Calculated properties

With PBEsol, we obtain for perovskite BaSnO3 (-1.5% [110] uniaxial strain) a computed bandgap of 0.92 eV. Measurements on BaSnO3 (cubic perovskite, Pm-3m) find a band gap of 2.99 eV (single crystal, 298 K, indirect, melt-grown, undoped, optical absorption).